| formula | space group | functional | remark | result |
|---|---|---|---|---|
| C13H12Cl3N3Zn | P-1 | r²SCAN+rVV10 | - | electron effective mass m$_e$* at 2° from a 5.4 mₑ |
| Ni$_2$GdO$_4$ | Fd$\bar{3}$m | HSE06 hybrid DFT | - | calculated energy gap for one spin direction 5.09 eV |
| Rh$_4$MnSr$_2$Ge$_3$ | P$\bar{4}$m2 | r2SCAN meta-GGA | - | net magnetic moment μ 0.00 μ_B/atom |
| Pd$_2$W | Immm | r2SCAN meta-GGA | - | elastic constant C$_{11}$ 452 GPa; elastic constant C$_{12}$ 220 GPa; elastic constant C$_{13}$ 118 GPa; elastic constant C$_{22}$ 365 GPa; elastic constant C$_{23}$ 207 GPa; elastic constant C$_{33}$ 454 GPa |
| MoCrP2 | P63/mmc | r2SCAN meta-GGA | - | logarithmic volume derivative of the magnetic moment 1.95; B 133 GPa |
| CaMg4Ga2 | P42/mnm | r2SCAN meta-GGA | - | mean atoms-in-molecules (AIM) charge on Ca 1.39 e; mean atoms-in-molecules (AIM) charge on Mg 1.20 e; mean atoms-in-molecules (AIM) charge on Ga -3.09 e |
| Mg2NiPdAs2 | Ibam | r2SCAN meta-GGA | - | 4p-projected electron count per As site in the occupied bands 4.3; As 4p-band center vs. E$_F$ (occupied states) -3.84 eV |
| AuNbS2 | P-6m2 | r2SCAN meta-GGA | - | ω$_p$ 0.72 eV; rms Fermi velocity ⟨v_F²⟩^(1/2) 2.70 ×10⁵ m/s; ρλ 271 ×10⁻¹⁶ Ω m²; lowest plasma frequency ω$_p$ 0.69 eV; maximum Drude plasma frequency 0.76 eV; resistivity–mean free path product along the best axis 269 ×10⁻¹⁶ Ω m² |
| IrGaFeO$_6$ | P$\bar{3}$1c | r²SCAN+U | - | splitting between the top valence band and the next same-spin band 0.00 eV |
| Co2Ni3Cu | P-3m1 | r2SCAN meta-GGA | - | net magnetic moment μ 0.95 μ_B/atom |
| CsCl-type strontium telluride | Pm$\bar{3}$m | r²SCAN+rVV10 | - | electron DOS mass m$_{de}$ 0.79 mₑ; 300 K effective density of conduction-band states N$_C$ 1.8e+19 cm^-3; energy separation between the two lowest conduction bands 2.51 eV; effective mass of a hole (m*$_h$) 0.30 mₑ; hole DOS mass m$_{dh}$ 0.81 mₑ; effective density of states in the valence band at room temperature 1.8e+19 cm^-3 |
| BaSrSn | Pnma | r2SCAN meta-GGA | - | compression modulus 26 GPa |
| Au$_6$Ag | R$\bar{3}$ | r2SCAN meta-GGA | elastically unstable | mass per unit volume 17.4 g/cm3 |
| Au7Sn | C2/m | r2SCAN meta-GGA | - | ρλ figure of merit along the worst transport axis 12.3 ×10⁻¹⁶ Ω m² |
| Rb3Y(IO3)6 | P-1 | r2SCAN meta-GGA | - | distance to the convex hull 0.0 meV/atom; cohesive energy per atom 3.36 eV atom⁻¹; mass per unit volume 4.60 g/cm3; formation enthalpy with spin-orbit coupling -1.022 eV atom⁻¹ |
| Ba2CaCu2 | P4/mbm | r2SCAN meta-GGA | - | principal component of the electric field gradient at the barium site -4.82 ×10²¹ V/m²; asymmetry parameter of the electric field gradient at Ba 0.69; absolute value of the nuclear quadrupole coupling constant of barium 27.5 MHz; highest zero-field quadrupole resonance frequency of the Ba nuclei 14.8 MHz; principal component of the electric field gradient at the calcium site 0.28 ×10²¹ V/m²; asymmetry parameter of the electric field gradient at Ca 0.00 |
| CaLi$_2$SiS$_4$ | I$\bar{4}$2m | r2SCAN meta-GGA | - | compression modulus 48 GPa |
| Hg$_3$TlAs$_2$Cl$_3$ | Pbcm | r²SCAN+rVV10 | - | mean Bader atomic volume of thallium 29.4 Å³; mean Bader atomic volume of mercury 25.2 Å³; mean Bader atomic volume of arsenic 22.8 Å³; mean Bader atomic volume of chlorine 28.4 Å³ |
| Nb$_2$La$_3$N$_6$ | I4/mmm | r2SCAN meta-GGA | - | imaginary part of the dielectric constant due to interband transitions at 0.5 eV 0.81; imaginary part of the dielectric constant due to interband transitions at 0.75 eV 0.60; imaginary part of the dielectric constant due to interband transitions at 1 eV 2.6; imaginary part of the dielectric constant due to interband transitions at 1.25 eV 3.3; imaginary part of the dielectric constant due to interband transitions at 1.5 eV 2.1; imaginary part of the dielectric constant due to interband transitions at 2 eV 1.3 |
| Zn2GaV3O8 | R-3 | r²SCAN+U | - | elastic constant C$_{15}$ -0.3 GPa |
| Ba$_6$PSe$_4$ | Cmcm | r²SCAN+rVV10 | - | 5p-projected electron count per Ba site in the occupied bands 6.0; Ba 5p-band center vs. E$_F$ (occupied states) -14.37 eV; 3p-projected electron count per P site in the occupied bands 4.9; P 3p-band center vs. E$_F$ (occupied states) -1.83 eV; 4p-projected electron count per Se site in the occupied bands 5.5; Se 4p-band center vs. E$_F$ (occupied states) -3.42 eV |
| CoCu$_3$S$_4$ | P$\bar{4}$3m | r2SCAN meta-GGA | - | absolute value of the nuclear quadrupole coupling constant of cobalt 1.14 MHz; highest zero-field quadrupole resonance frequency of the Co nuclei 0.244 MHz; principal component of the electric field gradient at the sulfur site 2.01 ×10²¹ V/m²; asymmetry parameter of the electric field gradient at S 0.79; absolute value of the nuclear quadrupole coupling constant of sulfur 3.38 MHz; highest zero-field quadrupole resonance frequency of the S nuclei 1.86 MHz |
| CrCuBaS$_3$ | Cmcm | r2SCAN meta-GGA | - | compression modulus 68 GPa |
| LaY2Mg2 | Cmcm | r2SCAN meta-GGA | - | mean atoms-in-molecules (AIM) charge on La 0.53 e; mean atoms-in-molecules (AIM) charge on Y 0.63 e; mean atoms-in-molecules (AIM) charge on Mg -0.85 e |